First-principles data

ordered W<sub>0.5</sub>Mo<sub>0.5</sub>N (P3m1, no. 156) / PBE / density of electronic states g(E) within roughly 0.2 eV on either side of the Fermi level: 0.675 states/eV per atom / G<sub>H</sub>: 74.54 GPa / E<sub>VRH</sub>: 205.3 GPa / C11: 347.6 GPa / C12: 189.8 GPa / C13: 233.1 GPa
TiW<sub>2</sub>NbC<sub>4</sub> (Pmm2, no. 25), at a pressure of 5 GPa / LDA / density of electronic states g(E) within roughly 0.2 eV on either side of the Fermi level: 0.637 states/eV per atom
TaNbCN (Pmm2), +1% uniaxial strain along [010] / PBE / density of electronic states g(E) within roughly 0.2 eV on either side of the Fermi level: 0.538 states/eV per atom / strain energy: 2.532 meV atom⁻¹ / stress along the uniaxial loading direction (positive for tension): 7.314 GPa
Sb<sub>2</sub>Se<sub>2</sub>Te (R3m, no. 160), keeping the Ga<sub>2</sub>Se<sub>2</sub>Te lattice / r2SCAN+rVV10 / density of electronic states g(E) within roughly 0.2 eV on either side of the Fermi level: 0.184 states/eV per atom
MgCuPI (P4/mmm, no. 123), keeping the MgCuPBr lattice / r2SCAN / density of electronic states g(E) within roughly 0.2 eV on either side of the Fermi level: 0.530 states/eV per atom
TiMo6 (Fmmm) / PBEsol / density of electronic states g(E) within roughly 0.2 eV on either side of the Fermi level: 0.724 states/eV per atom
InP<sub>3</sub> (R-3m, no. 166), at a pressure of 2 GPa / AM05 / density of electronic states g(E) within roughly 0.2 eV on either side of the Fermi level: 0.135 states/eV per atom
ordered Hf<sub>0.5</sub>Zr<sub>0.5</sub> (P-6m2, no. 187) / PBE / density of electronic states g(E) within roughly 0.2 eV on either side of the Fermi level: 0.909 states/eV per atom / G<sub>H</sub>: 45.99 GPa / E<sub>VRH</sub>: 119.8 GPa / E − E(CuPt-type): -60.43 meV atom⁻¹ / polycrystalline Poisson's ratio ν (Hill average): 0.302 / v<sub>L</sub> (polycrystal): 4.082 km/s
Au<sub>3</sub>Pb (Fm-3m, no. 225) / PBEsol / density of electronic states g(E) within roughly 0.2 eV on either side of the Fermi level: 0.241 states/eV per atom / mean Fermi velocity ⟨v<sub>F</sub>⟩: 10.47 10⁵ m/s
Ca<sub>2</sub>Ge (P6<sub>3</sub>/mmc, no. 194) / PBE / density of electronic states g(E) within roughly 0.2 eV on either side of the Fermi level: 0.093 states/eV per atom
NbWMoSi6 (Fmm2), +1.2% biaxial strain in the (001) plane / revTPSS / density of electronic states g(E) within roughly 0.2 eV on either side of the Fermi level: 0.293 states/eV per atom
AgCuSn<sub>2</sub> (P3m1, no. 156) / PBE / density of electronic states g(E) within roughly 0.2 eV on either side of the Fermi level: 0.439 states/eV per atom
Cu<sub>3</sub>Ge (Pm-3m, no. 221) / PBE / density of electronic states g(E) within roughly 0.2 eV on either side of the Fermi level: 0.327 states/eV per atom / mean Fermi velocity ⟨v<sub>F</sub>⟩: 9.647 10⁵ m/s / G<sub>H</sub>: 40.24 GPa / E<sub>VRH</sub>: 108.9 GPa / C11: 164.9 GPa / C12: 103.3 GPa
CrFeI<sub>4</sub> (Cm, no. 8) / rev-vdW-DF2 / density of electronic states g(E) within roughly 0.2 eV on either side of the Fermi level: 1.011 states/eV per atom / degree of spin polarisation around E<sub>F</sub>: -13.75 % / maximum site-projected spin moment: 3.615 μB
fcc In / PBEsol / density of electronic states g(E) within roughly 0.2 eV on either side of the Fermi level: 0.485 states/eV per atom
Nb2InC MAX phase (P63/mmc), +1.5% biaxial strain in the (11-20) plane, other dimensions held / optB86b-vdW / density of electronic states g(E) within roughly 0.2 eV on either side of the Fermi level: 0.478 states/eV per atom
hcp Y (P63/mmc) / PBEsol+SOC / density of electronic states g(E) within roughly 0.2 eV on either side of the Fermi level: 1.942 states/eV per atom / mean Fermi velocity ⟨v<sub>F</sub>⟩: 2.635 10⁵ m/s
ordered Hf<sub>0.25</sub>Zr<sub>0.5</sub>Ti<sub>0.25</sub>N (Pmm2, no. 25), -2% isotropic strain within the (001) plane / PBE / density of electronic states g(E) within roughly 0.2 eV on either side of the Fermi level: 0.258 states/eV per atom
LuGe2 (Cmmm), +1% biaxial strain in the (100) plane / rev-vdW-DF2 / density of electronic states g(E) within roughly 0.2 eV on either side of the Fermi level: 0.377 states/eV per atom / strain energy: -0.883 meV atom⁻¹ / average in-plane normal stress (+ tensile, − compressive): 1.002 GPa
CoPt<sub>2</sub>Ni<sub>2</sub>Si<sub>4</sub> (P3m1, no. 156), uniaxial strain ε = +0.5% along [0001] / PBEsol / density of electronic states g(E) within roughly 0.2 eV on either side of the Fermi level: 0.478 states/eV per atom / strain energy: 0.102 meV atom⁻¹ / stress along the uniaxial loading direction (positive for tension): 0.733 GPa
LiB (P63/mmc) / optB88-vdW / density of electronic states g(E) within roughly 0.2 eV on either side of the Fermi level: 0.151 states/eV per atom / mean Fermi velocity ⟨v<sub>F</sub>⟩: 5.735 10⁵ m/s
ZrS2 (P63/mmc) / LDA (remark: doubtful) / density of electronic states g(E) within roughly 0.2 eV on either side of the Fermi level: 0.236 states/eV per atom
TiWSi<sub>4</sub> (F222, no. 22) / PW91 / density of electronic states g(E) within roughly 0.2 eV on either side of the Fermi level: 0.333 states/eV per atom
Tl<sub>6</sub>GaSb (P-6m2, no. 187) / LDA+SOC / density of electronic states g(E) within roughly 0.2 eV on either side of the Fermi level: 0.485 states/eV per atom
CoPd<sub>3</sub>Ge<sub>2</sub>Si<sub>2</sub> (Pm, no. 6), at a pressure of 6 GPa / r2SCAN / density of electronic states g(E) within roughly 0.2 eV on either side of the Fermi level: 0.270 states/eV per atom
TiNbAlC (P-3m1, no. 164), (0001) in-plane biaxial strain of +1.5%, no out-of-plane cell relaxation / PBEsol / density of electronic states g(E) within roughly 0.2 eV on either side of the Fermi level: 0.322 states/eV per atom / strain energy: 6.781 meV atom⁻¹ / average in-plane normal stress (+ tensile, − compressive): 5.631 GPa
ordered Cd<sub>0.1</sub>Zn<sub>0.9</sub> (Amm2, no. 38), at a pressure of 10 GPa / SCAN / density of electronic states g(E) within roughly 0.2 eV on either side of the Fermi level: 0.191 states/eV per atom
Ta<sub>2</sub>CrSi<sub>6</sub> (C222, no. 21) / r2SCAN+rVV10 / density of electronic states g(E) within roughly 0.2 eV on either side of the Fermi level: 0.367 states/eV per atom
Be3Sn (P-6m2) / r2SCAN / density of electronic states g(E) within roughly 0.2 eV on either side of the Fermi level: 0.429 states/eV per atom / mean Fermi velocity ⟨v<sub>F</sub>⟩: 7.961 10⁵ m/s
ordered Hf<sub>0.5</sub>Zr<sub>0.5</sub>N (P-6m2, no. 187) / PBEsol / density of electronic states g(E) within roughly 0.2 eV on either side of the Fermi level: 0.265 states/eV per atom
Ag<sub>3</sub>CuSn<sub>4</sub> (P-3m1, no. 164) / PBEsol / density of electronic states g(E) within roughly 0.2 eV on either side of the Fermi level: 0.369 states/eV per atom
B2 W<sub>0.5</sub>Mo<sub>0.5</sub>, uniaxial strain ε = -3% along [111] / LDA / density of electronic states g(E) within roughly 0.2 eV on either side of the Fermi level: 0.527 states/eV per atom / strain energy: 16.14 meV atom⁻¹ / stress along the uniaxial loading direction (positive for tension): -11.65 GPa